Calculated properties

trigonal ordered SnS0.5Te1.5 in P-3m1, lattice fixed to that of Mo2STe3 by r²SCAN -> mean density of states in a window of roughly ±0.4 eV centred on E_F 0.563 states/eV per atom
tetragonal Ti2ZrW3N6 in P4/mmm by HSE -> mean density of states in a window of roughly ±0.4 eV centred on E_F 0.412 states/eV per atom
monoclinic SnHf2Se4Te2 in C2/m by rVV10 -> mean density of states in a window of roughly ±0.4 eV centred on E_F 0.359 states/eV per atom, arithmetic mean of the Voigt and Reuss shear moduli 12.73 GPa, VRH Young's modulus 33.57 GPa, Γ-point frequency of the computational cell's topmost phonon branch 202.5 cm⁻¹, ν_H 0.319
Ru4NiPd3P4 in P-43m by LAK (remark: doubtful) -> mean density of states in a window of roughly ±0.4 eV centred on E_F 0.488 states/eV per atom
tetragonal Lu2Ba3O7 in I4/mmm, under 12 GPa by HSE -> mean density of states in a window of roughly ±0.4 eV centred on E_F 0.494 states/eV per atom
TiNbWAl in I4/mmm by GGA-PBEsol -> mean density of states in a window of roughly ±0.4 eV centred on E_F 0.602 states/eV per atom, arithmetic mean of the Voigt and Reuss shear moduli 72.32 GPa, VRH Young's modulus 190.3 GPa, Γ-point frequency of the computational cell's topmost phonon branch 340.9 cm⁻¹, energy relative to the composition-weighted average of Ti2WAl and Nb2WAl in their P4/mmm forms -24.65 meV per atom, ν_H 0.316
La3Zn3Si2Ge in R32 by DFT-LDA -> mean density of states in a window of roughly ±0.4 eV centred on E_F 0.669 states/eV per atom, energy relative to the composition-weighted average of LaZnSi and LaZnGe in their P-6m2 forms -0.602 meV per atom
cubic Zn4OTe3 in P-43m by OFR2 -> mean density of states in a window of roughly ±0.4 eV centred on E_F 0.294 states/eV per atom
tetragonal Au2Zr8InMg in I4/mmm by r²SCAN -> mean density of states in a window of roughly ±0.4 eV centred on E_F 0.782 states/eV per atom
hexagonal Ga3Ba2Si in P6/mmm, -1% (11-20) biaxial strain by GGA-PBEsol -> mean density of states in a window of roughly ±0.4 eV centred on E_F 0.516 states/eV per atom, E_strained − E_unstrained 1.722 meV per atom, mean in-plane stress σ_∥ (positive = tensile) -1.090 GPa
TaNb2Pd6Al3 in Cmmm by DFT-LDA -> mean density of states in a window of roughly ±0.4 eV centred on E_F 0.603 states/eV per atom
orthorhombic Bi2Ti4Sb5As in Amm2, +1.2% (010) biaxial strain by GGA-PBEsol -> mean density of states in a window of roughly ±0.4 eV centred on E_F 0.467 states/eV per atom, E_strained − E_unstrained 3.625 meV per atom, mean in-plane stress σ_∥ (positive = tensile) 2.206 GPa